{"formula": "column-ordered wurtzite AlN with dopants occupying complete c-axis columns (Mg on 25% and Hf on 25% of all cation sites)", "case": "zero stress, Al24Mg12Hf12N48 supercell, homogeneous polarization switching via the layered hexagonal phase", "xc": "r2SCAN+rVV10", "remark": "this method missed its lab check; real films switch at far lower fields", "intrinsic coercive field from max. dE/dP along the path, forward switching [MV/cm]": 9.3, "theoretical intrinsic coercivity from the steepest slope of the polarization-reversal path, backward [MV/cm]": 9.5}
{"formula": "wz-GaN:Zn,Zr with 16.7% Zn and 16.7% Zr as percentages of all cation sites", "case": "Ga32Zn8Zr8N48 SQS (one configuration), (0001) film strained biaxially by 0%, homogeneous +P to -P or reverse switching through the layered hexagonal structure", "xc": "DFT (PBEsol)", "remark": "the same calculation in r2SCAN+rVV10 missed its lab check; real films switch at far lower fields", "intrinsic coercive field from max. dE/dP along the path, forward switching [MV/cm]": 28.8, "theoretical intrinsic coercivity from the steepest slope of the polarization-reversal path, backward [MV/cm]": 28.8}
{"formula": "polar orthorhombic (Pca21) HfO2 with Y on 6.25% of the cation sites and compensating vacancies on 1.56% of the O sites", "case": "(001) film at -1% biaxial strain, one quasi-random Hf30Y2O63 cell, uniform polarization reversal through the tetragonal structure", "xc": "r2SCAN+rVV10", "remark": "this method missed its lab check; real films switch at far lower fields", "intrinsic coercive field from max. dE/dP along the path, forward switching [MV/cm]": 15.0, "theoretical intrinsic coercivity from the steepest slope of the polarization-reversal path, backward [MV/cm]": 13.0}
{"formula": "polar orthorhombic (Pca21) Hf0.5Zr0.5O2 with N on 3.12% of the anion sites and compensating vacancies on 1.56% of the O sites", "case": "(001) film with εxx = εyy = 0% in the film plane, one Hf16Zr16O61N2 SQS supercell, homogeneous reversal, former spacer layers carrying the polarization afterwards and former polar layers acting as spacers", "xc": "DFT-LDA", "remark": "the same calculation in r2SCAN+rVV10 missed its lab check; real films switch at far lower fields", "intrinsic coercive field from max. dE/dP along the path, forward switching [MV/cm]": 12.2, "theoretical intrinsic coercivity from the steepest slope of the polarization-reversal path, backward [MV/cm]": 8.4}
{"formula": "polar orthorhombic (Pca21) Hf0.5Zr0.5O2 with Gd on 12.5% of the cation sites and compensating vacancies on 3.12% of the O sites", "case": "(001) film at -2% biaxial strain, one quasi-random Hf14Zr14Gd4O62 cell, uniform polarization reversal with oxygen crossing the cation planes, through Pbcm", "xc": "r2SCAN meta-GGA", "remark": "the same calculation in r2SCAN+rVV10 missed its lab check; real films switch at far lower fields", "intrinsic coercive field from max. dE/dP along the path, forward switching [MV/cm]": 21.1, "theoretical intrinsic coercivity from the steepest slope of the polarization-reversal path, backward [MV/cm]": 16.8}
{"formula": "Gd,F-codoped polar orthorhombic Hf0.5Zr0.5O2 (Pca2₁) with Gd on 12.5% of cation sites and F on 6.25% of anion sites", "case": "zero stress, single Hf14Zr14Gd4O60F4 SQS, homogeneous polarization switching via Pbcm, O ions crossing the cation planes", "xc": "r2SCAN meta-GGA", "remark": "the same calculation in r2SCAN+rVV10 missed its lab check; real films switch at far lower fields", "intrinsic coercive field from max. dE/dP along the path, forward switching [MV/cm]": 15.9, "theoretical intrinsic coercivity from the steepest slope of the polarization-reversal path, backward [MV/cm]": 15.1}
{"formula": "polar o-HfO2 with 12.5% of the cations replaced by Al and 3.12% of the O sites left vacant as compensation", "case": "(111) film with εxx = εyy = 0% in the film plane, one Hf28Al4O62 SQS supercell, homogeneous reversal, former spacer layers carrying the polarization afterwards and former polar layers acting as spacers", "xc": "DFT (PBEsol)", "remark": "the same calculation in r2SCAN+rVV10 missed its lab check; a more distorted form of the stress-free polar phase is lower; another path to the same state is lower; real films switch at far lower fields", "intrinsic coercive field from max. dE/dP along the path, forward switching [MV/cm]": 6.2, "theoretical intrinsic coercivity from the steepest slope of the polarization-reversal path, backward [MV/cm]": 5.4}
{"formula": "polar orthorhombic Pca21 phase of ZrO2 in which aluminum replaces 6.25% of the cations, filling consecutive cation planes normal to c one at a time, and 1.56% of the oxygen atoms are removed for charge balance", "case": "homogeneous switching, Pca2_1 → Pbcm → Pca2_1 with O crossing the cation planes, stress-free Zr30Al2O63 cell", "xc": "DFT-LDA", "remark": "the same calculation in r2SCAN+rVV10 missed its lab check; real films switch at far lower fields", "intrinsic coercive field from max. dE/dP along the path, forward switching [MV/cm]": 11.4, "theoretical intrinsic coercivity from the steepest slope of the polarization-reversal path, backward [MV/cm]": 11.4}
{"formula": "Ti-doped polar orthorhombic HfO2 (Pca2₁) with Ti on 12.5% of cation sites", "case": "ε = -2% (biaxial), (001) film, Hf28Ti4O64 SQS supercell, uniform P reversal along the tetragonal-mediated path", "xc": "r2SCAN+rVV10", "remark": "this method missed its lab check; the tetragonal structure is distorted; real films switch at far lower fields", "intrinsic coercive field from max. dE/dP along the path, forward switching [MV/cm]": 16.1, "theoretical intrinsic coercivity from the steepest slope of the polarization-reversal path, backward [MV/cm]": 27.2}
{"formula": "wurtzite GaN with Zn on 6.25% of the cation sites and W on 2.08% of the cation sites", "case": "stress-free, one quasi-random Ga44Zn3WN48 cell, uniform polarization reversal through the layered hexagonal structure", "xc": "DFT (PBEsol)", "remark": "the same calculation in r2SCAN+rVV10 missed its lab check; real films switch at far lower fields", "intrinsic coercive field from max. dE/dP along the path, forward switching [MV/cm]": 34.1, "theoretical intrinsic coercivity from the steepest slope of the polarization-reversal path, backward [MV/cm]": 35.2}
{"formula": "wurtzite GaN with Sr on 12.5% of the cation sites and Zr on 12.5% of the cation sites", "case": "stress-free, one quasi-random Ga36Sr6Zr6N48 cell, uniform polarization reversal through the layered hexagonal structure", "xc": "r2SCAN meta-GGA", "remark": "the same calculation in r2SCAN+rVV10 missed its lab check; real films switch at far lower fields", "intrinsic coercive field from max. dE/dP along the path, forward switching [MV/cm]": 28.1, "theoretical intrinsic coercivity from the steepest slope of the polarization-reversal path, backward [MV/cm]": 28.4}
{"formula": "wz-AlN:In,La with 4.17% In and 4.17% La as percentages of all cation sites", "case": "0 GPa, one Al44In2La2N48 quasirandom supercell, spatially uniform +P to −P switching through P6_3/mmc", "xc": "r2SCAN meta-GGA", "remark": "the same calculation in r2SCAN+rVV10 missed its lab check; real films switch at far lower fields", "intrinsic coercive field from max. dE/dP along the path, forward switching [MV/cm]": 33.9, "theoretical intrinsic coercivity from the steepest slope of the polarization-reversal path, backward [MV/cm]": 33.6}
{"formula": "o-Hf0.5Zr0.5O2 (Pca2_1) anion-doped with Se on 3.12% of the anion sublattice", "case": "zero stress, one Hf16Zr16O62Se2 SQS supercell, coherent switching path through the t-phase", "xc": "r2SCAN meta-GGA", "remark": "the same calculation in r2SCAN+rVV10 missed its lab check; the tetragonal structure is distorted; real films switch at far lower fields", "intrinsic coercive field from max. dE/dP along the path, forward switching [MV/cm]": 14.4, "theoretical intrinsic coercivity from the steepest slope of the polarization-reversal path, backward [MV/cm]": 12.2}
{"formula": "gadolinium- and silicon-doped Pca2_1 HfO2 with the two dopants on 12.5% and 6.25% of the cation sites respectively and 3.12% of the O sites vacant for charge compensation", "case": "zero stress, single Hf26Gd4Si2O62 SQS, homogeneous polarization switching via Pbcm, O ions crossing the cation planes", "xc": "DFT-LDA", "remark": "the same calculation in r2SCAN+rVV10 missed its lab check; the polar phase is strongly distorted; real films switch at far lower fields", "intrinsic coercive field from max. dE/dP along the path, forward switching [MV/cm]": 22.8, "theoretical intrinsic coercivity from the steepest slope of the polarization-reversal path, backward [MV/cm]": 31.3}
{"formula": "polar orthorhombic (Pca21) ZrO2 with Ga on 6.25% of the cation sites and compensating vacancies on 1.56% of the O sites", "case": "(001) film at -2% biaxial strain, one quasi-random Zr30Ga2O63 cell, uniform polarization reversal through the tetragonal structure", "xc": "r2SCAN+rVV10", "remark": "this method missed its lab check; real films switch at far lower fields", "intrinsic coercive field from max. dE/dP along the path, forward switching [MV/cm]": 11.6, "theoretical intrinsic coercivity from the steepest slope of the polarization-reversal path, backward [MV/cm]": 7.4}
{"formula": "w-AlN:(Si,C) with Si substituting 2.08% of cations and C substituting 2.08% of anions", "case": "0 GPa, one Al47SiCN47 quasirandom supercell, spatially uniform +P to −P switching through P6_3/mmc", "xc": "r2SCAN meta-GGA", "remark": "the same calculation in r2SCAN+rVV10 missed its lab check; real films switch at far lower fields", "intrinsic coercive field from max. dE/dP along the path, forward switching [MV/cm]": 32.9, "theoretical intrinsic coercivity from the steepest slope of the polarization-reversal path, backward [MV/cm]": 32.7}